First-principles data

Within GGA-PBEsol, KRbSn2SO2 (C2/m) (remark: doubtful: the cell and its end members may not have kept one structure) is found to have an energy of mixing ΔE_mix (reference states: KRbSn2O3 and KRbSn2S3, both in space group R-3m) of 8.607 meV atom⁻¹. Within SCAN, KORbS2Sn2 (C2/m) (remark: doubtful: it includes the strain energy of another functional's geometry) is found to have an energy of mixing ΔE_mix (reference states: KRbSn2O3 and KRbSn2S3, both in space group R-3m) of -2.789 meV atom⁻¹.